With ωB97M-V//ωB97X-D3(BJ), we obtain for gaseous YH (name: yttrium monohydride) (remark: not checked against measurements) a vertical ionization energy of 6.36 eV, an adiabatic ionization energy of 6.35 eV, a vertical electron affinity of 0.05 eV, an adiabatic electron affinity of 0.20 eV and an anion vertical detachment energy of 0.24 eV.

Calculations on gaseous OEt (name: ethoxyl radical) with CCSD(T)//ωB97X-D3(BJ) (remark: not checked against measurements; a structure keeps a stray imaginary mode) yield a vertical ionization energy of 10.45 eV, an adiabatic ionization energy (the cation is rearranged) of 6.32 eV and a vertical electron affinity of 1.51 eV.

Calculations on gaseous SiHClBr2 (name: dibromochlorosilane) with r2SCAN-D4//ωB97X-D3(BJ) (remark: this method's mean absolute error is over its lab check's limit) yield a vertical ionization energy of 10.42 eV.

With ωB97M-V//ωB97X-D3(BJ), we obtain for gaseous W(PF3) (name: (trifluorophosphine)tungsten) (remark: not checked against measurements; includes a large, rough spin-orbit shift; a ground state's spin is unsure) a vertical ionization energy of 7.17 eV and an adiabatic ionization energy of 6.70 eV.

With PBE0-D3(BJ)//ωB97X-D3(BJ), we obtain for gaseous W(CO)4(PF3) (name: tetracarbonyl(trifluorophosphine)tungsten) (remark: not checked against measurements) a vertical ionization energy of 8.54 eV, an adiabatic ionization energy of 8.35 eV, a vertical electron affinity of 2.11 eV, an adiabatic electron affinity of 2.36 eV and an anion vertical detachment energy of 2.65 eV.

Calculations on gaseous GaS (name: gallium monosulfide) with r2SCAN-D4//ωB97X-D3(BJ) (remark: not checked against measurements) yield a vertical ionization energy of 9.38 eV, an adiabatic ionization energy of 9.20 eV, a vertical electron affinity of 2.63 eV and an anion vertical detachment energy of 2.68 eV.

With ωB97M-V//ωB97X-D3(BJ), we obtain for gaseous SiF3(dmp) (name: (3-dimethylaminopropyl)trifluorosilane) (remark: not checked against measurements) a vertical ionization energy of 9.90 eV and an adiabatic ionization energy (the cation is rearranged) of 7.91 eV.

With r2SCAN-D4//ωB97X-D3(BJ), we obtain for gaseous BI2 (name: boron diiodide) (remark: not checked against measurements) a vertical ionization energy of 7.92 eV, a vertical electron affinity of 1.00 eV, an adiabatic electron affinity of 1.67 eV and an anion vertical detachment energy of 2.43 eV.